DFT results

Within DD-PBE0 on HSE06 geometries, Zn$_{i}$ in Si (charge +1, spin 1/2, about Td symmetry, nucleus: Si with 4 Si at 2.35 to 2.36 Å, 4.83 Å from the atom with the most spin, mean of 4 alike) (remark: probably depends on the cell's size) is found to have a site spin magnetisation (Voronoi-cell integration) of 0.043 electrons.